First-principles data

Task: estimate the ωB97M-V/SMD//B3LYP-D4 result for the aqueous cleavage of the Ga-O bond of Ga(OH)2(H2O)-OIn(OH)2(H2O) (a cluster model of an oxide of In, Ga, Zn or Sn, such as IGZO or ITO) by H3PO4 (3 further explicit waters, etchant at 1 mol/L, a path on which the metal first binds the new group) (remark: this method missed its lab check; includes the metal's uptake of water; the metal may hold too few waters; forms with a further bridge, which can be much lower, were left out).
Answer: G(reactant complex) − G(separated reactants) at 25 °C -81.6 kJ mol⁻¹, ΔG_TS1 referenced to the separate reactants (Ga–O bond making and H transfer, T = 25 °C) -70.0 kJ mol⁻¹, Gibbs free energy change from the separated reactants to the bond-intact intermediate bearing a new non-water ligand on the metal center at 25 °C -96.3 kJ mol⁻¹, free energy of the second transition state (Ga–O bond breaking) relative to the isolated reactants at 25 °C -50.0 kJ mol⁻¹ and product-complex free energy at 25 °C, referenced to the free reactants -80.0 kJ mol⁻¹

Task: estimate the r2SCAN-D4//ωB97X-D3(BJ) result for the gas-phase adduct of Ti(NH2)3Br with NH3 preceding protonolysis to Ti(NH2)4 and HBr (singlet spin state) (remark: not checked against measurements).
Answer: ΔH_298 with respect to the isolated reactants -37.3 kJ mol⁻¹

Task: estimate the ωB97M-V/SMD//B3LYP-D4 result for Si–O bond cleavage in Si(OSiH3)F2-OSiH3 (a cluster model of SiO2) by HF2⁻ in aqueous solution (associative pathway, 4 additional explicit waters, etchant concentration 1 mol/L) (remark: this method missed its lab check; rough, as its top isn't a saddle).
Answer: gas-phase electronic contribution to the activation free energy at 25 °C -65.7 kJ mol⁻¹, solvation contribution to the Gibbs free energy of activation (implicit solvent, 25 °C) 24.7 kJ mol⁻¹, ZPE correction to the activation free energy at 25 °C 10.4 kJ mol⁻¹, thermal enthalpy contribution to ΔG‡ at 25 °C -0.1 kJ mol⁻¹ and entropic contribution (−TΔS‡) to the Gibbs free energy of activation at 25 °C 57.2 kJ mol⁻¹

Task: estimate the DD-RSH-CAM result for Si(i) in rutile TiO2 in #136 (remark: a lower state may be missing; this method missed its lab check).
Answer: E_CBM - E(4+/3+) 0.29 eV

Task: estimate the harmonic transition-state theory on r2SCAN+rVV10//rev-vdW-DF2 result for the reaction Ru(Me-amd)2(CO)2* + H* → Ru(Me-amd)(CO)2* + HMe-amd* on Ru(0001) (HMe-amd: N,N'-dimethylacetamidine, Me-amd: N,N'-dimethylacetamidinate) (remark: the same calculation in rev-vdW-DF2 missed its lab check on barriers; the saddle is only one stage's, and another may be higher; the barrier may be far too high, as the path may not begin at the reactant's lowest pose; DFT didn't follow the whole path).
Answer: log₁₀(k1/s⁻¹), forward step, per site with θ = 1 for each adsorbed reactant, T = 200 °C -6.3, log₁₀(k1/s⁻¹), forward step, per site with θ = 1 for each adsorbed reactant, T = 300 °C -2.5 and log₁₀(k1/s⁻¹), forward step, per site with θ = 1 for each adsorbed reactant, T = 400 °C 0.2

Task: estimate the r2SCAN+rVV10 on rev-vdW-DF2 geometries result for an ordered monolayer of the amine C8H19N (R-NH2 → RNH2*, R = octyl) on bare RuAl(110) surface (remark: not checked against measurements; r2SCAN+rVV10's magnetism here may be an artefact; a small difference, which magnifies errors).
Answer: energy change per molecule added on taking the packing density from 3.19 to 3.99 per nm² (negative if energy is released) -1.5 eV and energy change per molecule added on taking the packing density from 3.99 to 5.32 per nm² (negative if energy is released) -1.1 eV

Task: estimate the ωB97M-V/C-PCM//B3LYP-D4 result for the breaking of the germanium–oxygen bond of Ge(OH)F2-OSiH3, a cluster mimicking the oxide formed from SiGe, by the F⁻ ion in water (associative pathway, 3 additional explicit waters, etchant concentration 1 mol/L) (remark: this method missed its lab check).
Answer: G(reactant complex) − G(separated reactants) at 25 °C 12.9 kJ mol⁻¹, ΔG‡(TS1) vs. separated reactants (Ge–O formation, 25 °C) 8.3 kJ mol⁻¹, relative Gibbs energy of intermediate 1 (adduct, 25 °C, separated reactants = 0) -23.7 kJ mol⁻¹, Gibbs free energy of the second intermediate (adduct) relative to the separated reactants at 25 °C -45.1 kJ mol⁻¹, ΔG(TS3) vs. separated reactants (Ge–F formation, H transfer, 25 °C) 5.1 kJ mol⁻¹ and G(INT3, adduct) − G(separated reactants) at 25 °C -3.1 kJ mol⁻¹

Task: estimate the DFT (PBEsol) result for a 5-atom Sn cluster on bare GaAs(110) (lowest form found, unreacted with the surface) (remark: the same calculation in r2SCAN+rVV10 missed its lab check; the program warned about an electronic state; the flat form isn't level).
Answer: cluster binding energy per atom with respect to atoms in vacuum (> 0 if bound) 3.29 eV

Task: estimate the r2SCAN meta-GGA result for cleavage along the (101) plane of TiBaO3 in #99 (perovskite-type, tetragonal, separated at a 0.05 Å plane spacing with O outermost on both halves) (remark: not checked against measurements; in r2SCAN the structure is unstable, or nearly so, even before it's strained; may depend on the slab's thickness).
Answer: relaxed W_sep (1×1 cell, total for the two surfaces) 2.58 J m⁻², unrelaxed work of separation (both surfaces combined) 4.09 J m⁻² and unrelaxed cleavage energy per broken bond 0.97 eV

Q: What does r2SCAN+rVV10 give for a rearranged hexagonal La2O3(0001) surface, hydroxylated with OH groups, with 2.5 Br/nm² substituted one-for-one for OH (1.20 nm^2 surface supercell) (remark: a rebuilt layer, which a real surface needn't reach)?
A: The broken back-bond count per simulation cell is 3.

Task: estimate the HSE06 hybrid DFT result for a Ge vacancy near the interface of HfO2/SiO2 on Si0.75Ge0.25(001) strained to Si (1.7 Å into the Si0.75Ge0.25 from interface 4, the lower (001) face of Si0.75Ge0.25 against SiO2, at a site bonded to 4 Si) (remark: one site in one model; the defect moves or rebonds away from this site).
Answer: total spin magnetic moment (q = -1) 1 Bohr magnetons, minimum Si–Si distance across the vacancy (q = -1) 2.42 Å and Hirshfeld spin population of the most spin-polarized atom, Si, charge state -1 0.33 Bohr magnetons

Task: estimate the r2SCAN meta-GGA result for an O atom (bonded to 4 Zn; 3.23 Å from the defect) at an O vacancy holding one H (charge -1; as H on metal; the missing O was bonded to 1 In and 3 Zn; nearest metals Zn at 1.9 Å, Zn at 2.0 Å, Zn at 2.1 Å, In at 2.6 Å and Zn at 3.1 Å) in In-Zn-O in the amorphous phase (In:Zn at. ratio 1:5) (remark: not checked against measurements; a learned potential made the glass; metals trap two of the electrons, and in HSE06 such forms are almost never as stable as charge +1; without the cell's charged background, about 0.2 eV higher per unit of positive charge; with the core hole its sign may differ).
Answer: ΔEB(O 1s, initial state) with respect to the pristine-film O average -0.10 eV and O 1s binding energy shift in the initial-state approximation, relative to the same atom without the defect 0.29 eV

Task: estimate the r2SCAN+rVV10 result for the reaction O-Fe(iPr-amd)* + HCOOH → O-Fe(O2CH)* + HiPr-amd (co-reactant's ligand exchange; following O-H* + Fe(iPr-amd)2 → O-Fe(iPr-amd)* + HiPr-amd; the grafted Fe is bonded to one O and one OH of the surface; iPr-amd = N,N'-diisopropylacetamidinato) on OH-terminated α-cristobalite SiO2(101), 4.9 single SiOH/nm² (periodic surface cell, 1.63 nm²) (remark: not checked against measurements).
Answer: adsorption energy before reaction, E(adsorbed) − E(separated) -0.76 eV, reaction energy from separated reactants to separated products 0.08 eV, energy of reaction from isolated reactants to isolated products, at the best site identified -0.09 eV, E_rxn with the gaseous product still adsorbed, relative to the separated reactants -1.21 eV and desorption energy of the gaseous product 1.29 eV

Q: What does r2SCAN on HSE06 geometries give for Ni(Y) in C-type Y2O3 (charge 0, spin 1/2, on the Y site with 6 O at a mean 2.28 Å, about Ci symmetry, nucleus: Ni with 4 O at 2.00 Å, part of the defect and with the most spin) (remark: transition-metal guests' couplings missed their lab check; much of the isotropic part may be the PAW potential's error; the orbital term is left out, and may be large)?
A: The isotropic component of the nickel-61 hyperfine tensor is 4.95 MHz.

Q: What does HSE06 ΔSCF on r2SCAN+rVV10 geometries give for a surface Ga atom (bonded to 3 O, and to N of the adsorbate; 0.1 Å below the adsorbate-free surface's top heavy atom) beside the adsorbed product of the step NH3 → NH2* + H* (NH3 dissociates at a bond to H) on bare β-Ga2O3(010) (coverage 0.73 per nm²) (remark: its lab check passed, but had no case like this; the surface is metastable, as it has a lower form; its calibration, in a metal, may not carry over; the product may have lower forms)?
A: The EB(Ga 2p3/2) (adsorbate-free surface E_vac = 0, calibrated to one experimental line) is 1123.94 eV.

Q: What does r2SCAN ΔSCF on r2SCAN+rVV10 geometries give for a W atom (in C10H24N3W; bonded to 3 N, and to 3 O of the surface) of the adsorbed product of the step O-H* + W(NtBu)2(NMe2)2 → O-W(NtBu)2(NMe2)* + HNMe2 on hydroxylated (0001) surface of α-Al2O3 with a bridging OH density of 15.3 nm⁻² (at a coverage of 0.73/nm²) (remark: not checked against measurements; the product may have lower forms; less sure for a transition metal in a compound)?
A: The core-level W 4f7/2 binding-energy shift (relative to W bonded to 4 N in gaseous W(NtBu)2(NMe2)2) is -0.98 eV, the initial-state part of the W 4f7/2 shift (relative to W bonded to 4 N in gaseous W(NtBu)2(NMe2)2) is -0.26 eV and the final-state (screening) part of the W 4f7/2 shift (relative to W bonded to 4 N in gaseous W(NtBu)2(NMe2)2) is -0.72 eV.